{"formula": "BaCaRh4In2", "sg": "P2/m", "case": "+1.2% biaxial strain in the (001) plane", "xc": "PBEsol+DMFT", "maximum dynamically screened moment of a d shell in the paramagnetic state [μB]": 0.117, "largest instantaneous d-shell magnetic moment [μB]": 1.135, "mass enhancement factor": 1.209}
{"formula": "WMo₂TaO₈", "sg": "P2/m, No. 10", "xc": "PBEsol+DMFT", "maximum dynamically screened moment of a d shell in the paramagnetic state [μB]": 0.585, "largest instantaneous d-shell magnetic moment [μB]": 1.772, "mass enhancement factor": 1.513}